DFT results

crystal; space group; case; functional; remark; result
intermediate minimum on the potential energy surface for the gas-phase ligand exchange HfCl₄ + SiH₂Cl₂ → HfHCl₃ + SiHCl₃; -; S = 0, new bonds formed and old bonds not yet broken; r²SCAN-D4//ωB97X-D3(BJ); not checked against measurements; relative enthalpy ΔH at 298 K (isolated reactants taken as zero) 89.7 kJ/mol
W; Im3̄m; hydrogen interstitial at an edge dislocation with Burgers vector b = 1/2⟨111⟩, slip vector 1/2⟨111⟩ on (110), line sense along ⟨112⟩, one defect per 7.7 Å of dislocation length; PBEsol; -; "H nearest-neighbour distance in bulk 1.83 Å; q_Löwdin(H), bulk -0.12 e"
elementary step COH* + * → OH* + C* on Rh(111); -; -; r²SCAN+rVV10//rev-vdW-DF2; "the same calculation in rev-vdW-DF2 missed its lab check; the slab's lower magnetic state isn't used"; transition-state energy relative to the adsorbed reactant 1.70 eV
gas-phase ion-pair formation e⁻ + SiCpF2 → SiF2⁻ + Cp⁺ + e⁻; -; -; ωB97M-V//ωB97X-D3(BJ); not checked against measurements; thermochemical threshold at 0 K 8.93 eV
amorphous InGaZnO4 (cooled at 3 K/ps); -; "O atom (bonded to 2 Ga and 2 Zn; 2.34 Å from the defect) at an O vacancy (charge 0; the missing O was bonded to 1 Ga and 2 Zn; nearest metals Ga at 1.4 Å, Zn at 1.8 Å, Zn at 1.9 Å, Ga at 2.9 Å and Ga at 3.0 Å)"; LAK on r²SCAN geometries; "such values missed their lab check; a learned potential made the glass; the sign means little, as η is near 1"; C_Q(¹⁷O) 3.06 MHz
Hf₀.₅Zr₀.₅O₂:Gd (Pca2₁, 12.5% cation-site substitution, 3.12% of O sites vacant for charge balance); -; zero stress, single Hf₁₄Zr₁₄Gd₄O₆₂ SQS, homogeneous polarization switching via the tetragonal phase; r²SCAN+rVV10; "not checked against measurements; the tetragonal structure is distorted; the reversed state isn't stable"; energy barrier to the tetragonal phase 24.0 meV per formula unit
Cu; Fm-3m; Si-N pair (Si on Cu's site and interstitial N), 108-site supercell, 1.73 Å apart, sharing no host neighbours, N beside 5 Cu; r2SCAN; -; nearest N–Cu separation 1.96 Å
bare Mo(110) slab; -; "reaction MoO2Cl2 → MoO2Cl* + Cl* at a full inhibitor layer of 3-hexyne (bound by hexyne → C6H9* + ½ H2; 3.3 per nm²), less one molecule per cell,, surface cell area 1.54 nm², p = 10 Pa"; transition-state theory on rev-vdW-DF2//r²SCAN+rVV10; "not checked against measurements; an unconfirmed saddle; other bonds change too; the product can fall back, so it assumes a further step that takes 1 s; with estimated vibrations"; "log10(r_net / s⁻¹) per site at 250 °C, competing reactions neglected 0.6; log10(r_net / s⁻¹) per site at 400 °C, competing reactions neglected 0.4; log10(r_net / s⁻¹) per site at 550 °C, competing reactions neglected 0.4"